Simulation summary

formula & case & functional & remark & base-10 logarithm of the per-site rate (s⁻¹, per free site) of barrier crossing from the gas at 1 Torr and 100 °C & base-10 logarithm of the per-site rate (s⁻¹, per free site) of barrier crossing from the gas at 1 Torr and 200 °C & base-10 logarithm of the per-site rate (s⁻¹, per free site) of barrier crossing from the gas at 1 Torr and 300 °C & base-10 logarithm of the per-site rate (s⁻¹, per free site) of barrier crossing from the gas at 1 Torr and 400 °C \\
\hline
SiO2(101) surface (α-cristobalite) bearing 4.9 OH/nm² as single silanols & reaction O-H* + VOCl3 → O-VCl3(OH)* (addition across a double bond), 1.63 nm² simulation cell & transition-state theory on RPBE//r2SCAN+rVV10 & not checked against measurements; a lower path may exist & -21.1 & -16.7 & -13.8 & -11.7 \\